First-principles data

hexagonal gadolinium indate, Y_Gd (site 2 of 2), 1/6 substitution by DFT-r2SCAN → total spin moment m_s of the cell 35 μ_B, max. atomic spin moment m_s 6.931 μ_B
K2H2FeOF5 (C2/c), V_F^{0} (site 3 of 3), 44-atom host supercell by DFT-PBEsol → total spin moment m_s of the cell 19 μ_B, max. atomic spin moment m_s 3.920 μ_B
Ac2FeN3 (Immm), Ti_Fe, 1/6 substitution by r2SCAN+rVV10 (remark: doubtful: the moment doesn't fit the electron count, so bands are partly filled on this k-mesh) → total spin moment m_s of the cell 2.444 μ_B, max. atomic spin moment m_s 2.591 μ_B
Fr5CuO2Po (P4/mmm), Cl_Po, 1/4 substitution by DFT-PBEsol (remark: doubtful: the moment doesn't fit the electron count, so bands are partly filled on this k-mesh) → total spin moment m_s of the cell 0.751 μ_B, max. atomic spin moment m_s 0.005 μ_B